At the r2SCAN meta-GGA level, orthorhombic NdGa in Cmcm shows an absorption cross section per particle volume (C_abs/V) for a small sphere immersed in water, 400 to 700 nm of 17 μm²/μm³ and an absorption cross section per particle volume (C_abs/V) for a small sphere immersed in water, 700 to 1350 nm of 7.3 μm²/μm³.
At the r2SCAN meta-GGA level, omega-Fe shows an absorption cross section per particle volume (C_abs/V) for a small sphere immersed in water, 400 to 700 nm of 14 μm²/μm³ and an absorption cross section per particle volume (C_abs/V) for a small sphere immersed in water, 700 to 1350 nm of 6.5 μm²/μm³.
At the r2SCAN meta-GGA level, monoclinic Y6GeP2S3 in C2/m shows an absorption cross section per particle volume (C_abs/V) for a small sphere immersed in water, 400 to 700 nm of 14 μm²/μm³ and an absorption cross section per particle volume (C_abs/V) for a small sphere immersed in water, 700 to 1350 nm of 17 μm²/μm³.
According to r2SCAN meta-GGA, orthorhombic CaZn5Ga2 in Immm has an absorption cross section per particle volume (C_abs/V) for a small sphere immersed in water, 400 to 700 nm of 10 μm²/μm³ and an absorption cross section per particle volume (C_abs/V) for a small sphere immersed in water, 700 to 1350 nm of 4.7 μm²/μm³.
At the r2SCAN meta-GGA level, cubic TiRhPtZn in F-43m shows an absorption cross section per particle volume (C_abs/V) for a small sphere immersed in water, 400 to 700 nm of 9.3 μm²/μm³ and an absorption cross section per particle volume (C_abs/V) for a small sphere immersed in water, 700 to 1350 nm of 6.2 μm²/μm³.
At the r2SCAN meta-GGA level, orthorhombic LaPd6Cu6 in Immm shows an absorption cross section per particle volume (C_abs/V) for a small sphere immersed in water, 400 to 700 nm of 16 μm²/μm³ and an absorption cross section per particle volume (C_abs/V) for a small sphere immersed in water, 700 to 1350 nm of 5.5 μm²/μm³.
According to r2SCAN meta-GGA, BaPt2Cu in R3m has an absorption cross section per particle volume (C_abs/V) for a small sphere immersed in water, 400 to 700 nm of 17 μm²/μm³ and an absorption cross section per particle volume (C_abs/V) for a small sphere immersed in water, 700 to 1350 nm of 5.6 μm²/μm³.
According to r2SCAN meta-GGA, hexagonal Ti3Ni2Ga3 in P-62m has an absorption cross section per particle volume (C_abs/V) for a small sphere immersed in water, 400 to 700 nm of 13 μm²/μm³ and an absorption cross section per particle volume (C_abs/V) for a small sphere immersed in water, 700 to 1350 nm of 3.8 μm²/μm³.
According to r2SCAN meta-GGA, monoclinic FeCuP6 in C2/m has an absorption cross section per particle volume (C_abs/V) for a small sphere immersed in water, 400 to 700 nm of 9.8 μm²/μm³ and an absorption cross section per particle volume (C_abs/V) for a small sphere immersed in water, 700 to 1350 nm of 4.4 μm²/μm³.
At the r2SCAN meta-GGA level, Ti5N2 in C2/c shows an absorption cross section per particle volume (C_abs/V) for a small sphere immersed in water, 400 to 700 nm of 15 μm²/μm³ and an absorption cross section per particle volume (C_abs/V) for a small sphere immersed in water, 700 to 1350 nm of 5.6 μm²/μm³.
According to r2SCAN meta-GGA, Sc2CoNiGa4 in Amm2 has an absorption cross section per particle volume (C_abs/V) for a small sphere immersed in water, 400 to 700 nm of 16 μm²/μm³ and an absorption cross section per particle volume (C_abs/V) for a small sphere immersed in water, 700 to 1350 nm of 5.6 μm²/μm³.
At the r2SCAN meta-GGA level, rhombohedral Ca6Mg7 in R-3m shows an absorption cross section per particle volume (C_abs/V) for a small sphere immersed in water, 400 to 700 nm of 44 μm²/μm³ and an absorption cross section per particle volume (C_abs/V) for a small sphere immersed in water, 700 to 1350 nm of 2.5 μm²/μm³.
At the r2SCAN meta-GGA level, tetragonal RhPd3Cu12 in P4/mmm shows an absorption cross section per particle volume (C_abs/V) for a small sphere immersed in water, 400 to 700 nm of 19 μm²/μm³ and an absorption cross section per particle volume (C_abs/V) for a small sphere immersed in water, 700 to 1350 nm of 5.0 μm²/μm³.
At the r2SCAN+rVV10 level, La6SiAs2S3 in C2/m shows an absorption cross section per particle volume (C_abs/V) for a small sphere immersed in water, 400 to 700 nm of 12 μm²/μm³ and an absorption cross section per particle volume (C_abs/V) for a small sphere immersed in water, 700 to 1350 nm of 14 μm²/μm³.
According to r2SCAN meta-GGA, tetragonal TaNi2Ru in I4/mmm has an absorption cross section per particle volume (C_abs/V) for a small sphere immersed in water, 400 to 700 nm of 7.9 μm²/μm³ and an absorption cross section per particle volume (C_abs/V) for a small sphere immersed in water, 700 to 1350 nm of 3.1 μm²/μm³.
According to r2SCAN meta-GGA, tetragonal Ca2PdGa3Al4 in P-4m2 has an absorption cross section per particle volume (C_abs/V) for a small sphere immersed in water, 400 to 700 nm of 10 μm²/μm³ and an absorption cross section per particle volume (C_abs/V) for a small sphere immersed in water, 700 to 1350 nm of 6.3 μm²/μm³.